Simulation summary

r2SCAN meta-GGA gives V₂Mn (I4/mmm, No. 139) a formation enthalpy of -0.15 eV atom⁻¹.

vdW-DF2 predicts that Pt₅Cu (P4/mmm, No. 123) (remark: doubtful: it includes the strain energy of another functional's geometry) has a formation enthalpy of 0.12 eV atom⁻¹.

PET-OMat-S (machine-learned potential) predicts that TaSn₃Se₆Te₂ (P6̄m2, No. 187) (remark: doubtful: it includes the strain energy of another functional's geometry) has a formation enthalpy of -0.16 eV atom⁻¹.

DFT-LDA predicts that NbRh₂Co (P4/mmm, No. 123) (remark: doubtful: it includes the strain energy of another functional's geometry) has a formation enthalpy of -0.43 eV atom⁻¹.

SCAN gives KCdCO₃H (P6̄m2, No. 187) a formation enthalpy of -1.35 eV atom⁻¹.

r2SCAN meta-GGA gives Zr₅Rh₄Co (P4/mmm, No. 123) (remark: doubtful: it includes the strain energy of another functional's geometry) a formation enthalpy of -0.67 eV atom⁻¹.

PET-OMAD-S (machine-learned potential) gives LaTa₂Sn₂ (I4/mmm, No. 139) a formation enthalpy of -0.22 eV atom⁻¹.

r2SCAN meta-GGA gives CaRh3Sn2 (P6/mmm) a formation enthalpy of -0.58 eV atom⁻¹.